First-principles data

K3TaSeTe3 [R3m] by AM05 (remark: doubtful: it includes the strain energy of another functional's geometry) → formation energy -0.79 eV/atom
Ca6S5 [C2/m, monoclinic] by r2SCAN → volume 25.0 Å³/atom
BaHfV2O8 [P-3m1] by PBEsol → volume 16.4 Å³/atom
Na2ThAs2 [P-3m1, trigonal] by M06-SX → calculated smallest direct gap 2.242 eV
ordered Ba0.25Sr0.75HP [Imm2, orthorhombic] by r2SCAN → hole mass (harmonic mean over directions) 0.640 m_e
SrCaAuSb [F-43m, cubic] by r2SCAN → lattice constant a 7.703 Å, density 6.488 g/cm³, mean distance to the nearest neighbour 3.335 Å
SrLiZn2Ga [Imm2, orthorhombic] by HSE06 → volume 21.7 Å³/atom
Nb3Au [Pm-3n, cubic], (110) biaxial strain, ε∥ = +1%, ε⊥ = 0 by vdW-DF3-opt2 → calculated band gap 0.00 eV [experiment: unstrained Nb3Au (A15, Pm-3n): band gap 0 eV (a metal, no gap)]